Computed values

compound  symmetry  method  compression modulus [GPa]
TiCoIrIn  F-43m  DFT-r2SCAN  187
Cs<sub>6</sub>Ho<sub>21</sub>S<sub>34</sub>Cl  C2/m  r2SCAN+rVV10  50
perovskite neodymium scandium oxide  -  DFT-r2SCAN  174
Ir<sub>5</sub>ZnAl<sub>4</sub>  P4/mmm  DFT-r2SCAN  248
Nb<sub>2</sub>PdSe<sub>6</sub>  C2/m  r2SCAN+rVV10  42
BaPdSnGe<sub>2</sub>  I4mm  DFT-r2SCAN  70
YSc2MgCu4  R-3m  DFT-r2SCAN  77
MgSeF6  P21/c  DFT-r2SCAN  26
LaFe<sub>4</sub>Al<sub>8</sub>  I4/mmm  DFT-r2SCAN  107
Ni<sub>6</sub>ZnAl  P4/mmm  DFT-r2SCAN  198
beta-metaboric acid  -  r2SCAN+rVV10  32
La<sub>3</sub>CS<sub>2</sub>  C2/c  DFT-r2SCAN  83
Ca<sub>2</sub>YNbO<sub>6</sub>  Pc  DFT-r2SCAN  127
Ti8Ni3Ru  P4/mmm  DFT-r2SCAN  157
CsCoC<sub>4</sub>O<sub>4</sub>  I-4  DFT-r2SCAN  11
WCo7  Fm-3m  DFT-r2SCAN  237
Ba<sub>2</sub>LaHfO<sub>6</sub>  C2/m  DFT-r2SCAN  108
CaCo<sub>2</sub>GeSi  I4mm  DFT-r2SCAN  112
SrY<sub>2</sub>Ag<sub>2</sub>Al<sub>7</sub>  R-3m  DFT-r2SCAN  82
Mg<sub>5</sub>Ag<sub>4</sub>Au  P4/mmm  DFT-r2SCAN  75
CaMg2Pd3  P4/mmm  DFT-r2SCAN  84
ZrRu3Al2  P4/mmm  DFT-r2SCAN  206
NdCuSi  P63/mmc  DFT-r2SCAN  94
Sb<sub>2</sub>(HPO<sub>3</sub>)<sub>3</sub>  P-1  DFT-r2SCAN  19